1. VNi3Te8, sheet, +1.5% in-plane biaxial strain: PBEsol E_vac − EF 4.57 eV
2. VSe2, sheet: PBE (remark: doubtful) E_vac − EF 5.00 eV
3. NbS2, sheet: PBEsol E_vac − EF 6.12 eV
4. VAsBr, sheet, +2% in-plane biaxial strain: PBE (remark: doubtful) E_vac − EF 4.05 eV
5. TiSSe, sheet: revPBE E_vac − EF 5.39 eV
6. ZrSnSe4, sheet: AM05 E_vac − EF 5.91 eV
7. TaIrTe4, sheet, +1% in-plane biaxial strain: PBE E_vac − EF 4.51 eV
8. WReSSe3, sheet, +1.5% in-plane biaxial strain: WC (remark: doubtful) E_vac − EF 4.38 eV
9. ordered Zr0.5Ti0.5Te2, sheet, +2.4% in-plane biaxial strain: r2SCAN+D3(BJ)-ATM E_vac − EF 4.97 eV
10. WPtS4, sheet: PBE+SOC (remark: doubtful) E_vac − EF 4.66 eV
11. WTaSe2Te2, sheet: PBEsol (remark: doubtful) E_vac − EF 4.71 eV
12. MnFeP2S6, sheet: r²SCAN E_vac − EF 5.33 eV